With DFT (r2SCAN), we obtain for an O atom (bonded to 2 In, 1 Ga and 1 Zn; to 2 In and 1 Ga without the defect; 3.99 Å from the defect) at interstitial H (charge +1; as a hydroxyl; nearest metals Zn at 2.4 Å, In at 2.5 Å, Zn at 2.6 Å, Ga at 3.3 Å and Ga at 3.7 Å) in amorphous InGaZnO4 of low density (4.75 g/cm³) (remark: not checked against measurements; a learned potential made the glass; without the cell's charged background, about 0.2 eV higher per unit of positive charge; with the core hole its sign may differ) an initial-state chemical shift of the O 1s binding energy from its mean in the defect-free film of 0.83 eV and a defect-induced initial-state shift in the O 1s binding energy of the same atom of 0.73 eV.
With ωB97M-V/SMD//B3LYP-D4, we obtain for the third transition state in the aqueous cleavage of the Ge-O bond of Ge(OH)2F-OGe(OH)3 (a cluster model of GeO2) by HCl (3 further explicit waters, etchant at 1 mol/L, its parts already together, associative path; at this point: Ge-O breaks) a Ge-O WBO (bond to leaving group) of 0.09, a partial charge on the central Ge from IAO population analysis of 1.66 e and an IAO charge on the leaving O of -0.85 e.